## Ta2Mo5 [R-3m], neutral Mo vacancy (next to 10 Mo and 4 Ta), 28-atom cell, Ta-rich
MS-PBEl results
remark: doubtful: it includes the strain energy of another functional's geometry
E_f: 3.66 eV

## Co2Fe [R3m], neutral Co-site vacancy (6-fold site), iron-rich, 24 atoms/cell
PET-OMat-S (machine-learned potential) results
E_f: 0.72 eV